Computed values

Within r2SCAN+D3(BJ)-ATM, BaSrCa2O4 (P4/mmm, #123) (remark: doubtful: the cell and its end members may not have kept one structure) is found to have an energy of mixing from BaSr3O4 and BaCa3O4 in the Pm-3m structure of 17.08 meV/atom.